First-principles data

1. KMnCl3 (Pm-3m), -2% biaxial strain in the (111) plane: DFT (r2SCAN) calculated energy band gap 3.7 eV
2. monoclinic ordered Cd0.2Zn0.8Se0.6Te0.4 (Cm), biaxial ε∥ = +0.8%, (001) plane: DFT (r2SCAN) calculated energy band gap 1.3 eV
3. SnRe2S5Te (P3m1): HSE06+D3(BJ) calculated energy band gap 0.0 eV
4. K2TiPoO6 (Fm-3m): DFT (r2SCAN) calculated energy band gap 0.3 eV